First-principles data

- bare TiN(100) versus amorphous SiO2 with 4.1 OH per nm², initial uptake of bis(ethylbenzene)molybdenum after the inhibitor acetic acid (100 Pa; a layer with a one-molecule gap in each cell wherever it stays), precursor at 10 Pa: transition-state theory on r2SCAN+rVV10 (no better than guessing on published processes) (remark: this method missed its lab check on sticking probabilities; first steps on ideal surfaces, not a film's selectivity; one patch of a glass that a learned potential made; the slab has a lower form; this approach missed its lab check on selectivity; uptake on SiO2 is rough; uptake on TiN(100) is rough) log10 of the uptake rate on TiN(100) over that on SiO2 (150 °C) -5.7, log10 of the uptake rate on TiN(100) over that on SiO2 (250 °C) -5.2